Calculated properties

crystal; symmetry; theory; result
Y3Sb2S; P-3m1, no. 164; r2SCAN; "density 5.59 g/cm³; energy above competing phases 39 meV/atom; cohesive energy 5.05 eV/atom; states at Fermi level 0.27 per eV per atom"
Hg2Sb3Cl; C2/c, no. 15; DD-r2SCANH with spin-orbit coupling; excess of the least direct gap over the band gap by DD-r2SCANH 0.30 eV
HfTaC2; P4/mmm, no. 123; r2SCAN; energy of formation -0.90 eV per atom
Ca2BiCrO6; Cmc2_1, no. 36; r2SCAN+rVV10; "density 5.08 g/cm³; energy above competing phases -19 meV/atom; cohesive energy 5.26 eV/atom"